Computed values

crystal; symmetry; case; theory; result; observed
Al3Ta3N8; Pm; (001) plane strained biaxially by +1.5%, remaining dimensions unchanged; MACE-MPA-0 (machine-learned potential); "energy relative to the unstrained structure 4.278 meV atom⁻¹; ⟨σ_∥⟩ (tension positive) 3.296 GPa"; -
ruthenium monosilicide; Fm-3m; -; SCAN; enthalpy of formation 0.08 eV/atom; RuSi (phase not stated): formation enthalpy -67 kJ/mol, or -0.347 eV/atom (298 K)
In4AlP5; Cm; at the lattice parameters of In4AlAs5; GGA-PBEsol; harmonic mean of the directional hole effective masses 0.088 m₀; -
Ge3C2; Imm2; at 16 GPa; optB86b-vdW; density of states within about 0.2 eV of the Fermi energy 0.124 states/eV per atom; -
ZnCdSeTe; P3m1; -; GW (G0W0 from PBE); computed band-gap energy 1.45 eV; -
CoFePt3Ni3; P-4m2; -; PET-OMat-S (machine-learned potential); volume per atom 12.9 A^3/atom; -
CoPtNi2; C2/m; -; LAK; volume per atom 12.7 A^3/atom; -
PtNiSi2; Pmn2_1; +1.2% strain applied along the [100] axis; GGA-PBEsol; "density of states within about 0.2 eV of the Fermi energy 0.263 states/eV per atom; energy relative to the unstrained structure 0.819 meV atom⁻¹; axial stress under uniaxial loading (tensile positive) 1.803 GPa"; -